Computed values

crystal & space group & system & method & remark & result \\
\hline
Cr$_{3}$PdN & Pm$\bar{3}$m, no. 221 & - & DFT (LDA) & not the ground state; doubtful & density of states within about 0.4 eV of the Fermi level 1.256 states/eV per atom \\
Mo4P3As5 & Cm & neutral O interstitial, 36-atom cell & vdW-DF2 & - & density of states within about 0.4 eV of the Fermi level 0.361 states/eV per atom \\
MoCo$_{2}$Ni & I4/mmm, no. 139 & neutral Mo monovacancy, supercell of 32 atoms & DFT-PBEsol & - & density of states within about 0.4 eV of the Fermi level 1.226 states/eV per atom; spin polarisation near the Fermi level -24.34 %; net spin moment of the cell 10.27 μB; largest spin moment on one atom 0.929 μB \\
BaLaCuO4 & I4mm & - & DFT-r2SCAN & - & density of states within about 0.4 eV of the Fermi level 0.262 states/eV per atom \\
Li3MgRh4Zn4 & Cm & - & r2SCAN+SOC & - & density of states within about 0.4 eV of the Fermi level 0.419 states/eV per atom \\
Ti$_{2}$SiN & P6$_{3}$/mmc, no. 194 & neutral N-on-Si antisite defect, supercell of 32 atoms & MVS & - & density of states within about 0.4 eV of the Fermi level 0.423 states/eV per atom \\
BaAlGe & P6$_{3}$/mmc, no. 194 & - & WC & - & density of states within about 0.4 eV of the Fermi level 0.512 states/eV per atom \\
Sr$_{2}$Pt$_{3}$PdSi$_{4}$ & P$\bar{4}$m2, no. 115 & neutral Sr-on-Pt antisite defect (4-fold site), supercell of 30 atoms & DFT-HSE06 & - & density of states within about 0.4 eV of the Fermi level 0.355 states/eV per atom \\
ScFeAl$_{2}$ & P4/mmm, no. 123 & neutral Fe monovacancy, supercell of 32 atoms & DFT-r2SCAN & doubtful: it relaxed to a cell whose proportions differ from the given one's by over 8% & density of states within about 0.4 eV of the Fermi level 0.496 states/eV per atom; spin polarisation near the Fermi level 0.68 %; net spin moment of the cell 19.68 μB; largest spin moment on one atom 2.367 μB \\
Ta3Mo5 & R3m & neutral Ta vacancy (next to 4 Mo and 4 Ta), 32-atom cell & r2SCAN+SOC & - & density of states within about 0.4 eV of the Fermi level 0.648 states/eV per atom \\
A15 Ta$_{3}$Au & - & - & DFT-r2SCAN & - & density of states within about 0.4 eV of the Fermi level 1.063 states/eV per atom \\
La2CoIn & Cmcm & - & DFT-PBEsol & - & density of states within about 0.4 eV of the Fermi level 0.798 states/eV per atom \\
Mn$_{4}$CuAl$_{5}$ & P4/mmm, no. 123 & neutral Mn monovacancy (site 2 of 2), supercell of 40 atoms & DFT-r2SCAN & - & density of states within about 0.4 eV of the Fermi level 0.435 states/eV per atom; spin polarisation near the Fermi level -21.30 %; net spin moment of the cell 41.03 μB; largest spin moment on one atom 3.192 μB \\
MgCu$_{3}$Zn$_{9}$ & P$\bar{1}$, no. 2 & - & DFT-PBEsol & - & density of states within about 0.4 eV of the Fermi level 0.286 states/eV per atom \\
Mo$_{4}$GaS$_{8}$ & F$\bar{4}$3m, no. 216 & Se atom occupying a S lattice site (3-fold site), doped with 3.12% selenium & DFT-PBEsol & doubtful: the cells may differ in a second way, such as a distortion that only some of them made, so their differences needn't come from the stated change & density of states within about 0.4 eV of the Fermi level 0.523 states/eV per atom \\
Sc$_{2}$ZrIr$_{9}$ & P4/mmm, no. 123 & neutral Sc monovacancy, supercell of 24 atoms & DFT-r2SCAN & - & density of states within about 0.4 eV of the Fermi level 0.818 states/eV per atom \\
NbW$_{3}$S$_{5}$Te$_{3}$ & P3m1, no. 156 & - & HSE03 & - & density of states within about 0.4 eV of the Fermi level 0.237 states/eV per atom \\
TiBiAl$_{2}$O$_{6}$ & R3, no. 146 & neutral O monovacancy (site 2 of 2), supercell of 40 atoms & DFT-r2SCAN & doubtful: the cells may differ in a second way, such as a distortion that only some of them made, so their differences needn't come from the stated change & density of states within about 0.4 eV of the Fermi level 0.058 states/eV per atom \\
BaCuNiP$_{4}$ & I$\bar{4}$m2, no. 119 & - & DFT (LDA) & - & density of states within about 0.4 eV of the Fermi level 0.245 states/eV per atom \\
Ta$_{2}$Ru$_{3}$Co$_{3}$ & Pmm2, no. 25 & Ga atom occupying a Co lattice site (site 1 of 2), on 1 of 12 sublattice sites & DFT-r2SCAN & - & density of states within about 0.4 eV of the Fermi level 0.988 states/eV per atom \\
Mn7CdO12 & Im-3 & neutral Mn vacancy (4-fold site), 40-atom cell & DFT-r2SCAN & - & density of states within about 0.4 eV of the Fermi level 0.172 states/eV per atom; spin polarisation near the Fermi level 99.94 %; net spin moment of the cell 47 μB; largest spin moment on one atom 3.576 μB \\
Ru$_{5}$Ni$_{2}$Al$_{7}$ & P4/mmm, no. 123 & - & DFT-r2SCAN & - & density of states within about 0.4 eV of the Fermi level 0.537 states/eV per atom \\
La$_{6}$PSb$_{5}$ & C2/m, no. 12 & Y atom occupying a La lattice site (site 2 of 2), on 1 of 18 sublattice sites & DFT-HSE06 & - & density of states within about 0.4 eV of the Fermi level 0.109 states/eV per atom \\
4Hc-tantalum diselenide & - & Ag atom occupying a Ta lattice site (site 1 of 2), on 1 of 12 sublattice sites & optB88-vdW & - & density of states within about 0.4 eV of the Fermi level 0.675 states/eV per atom \\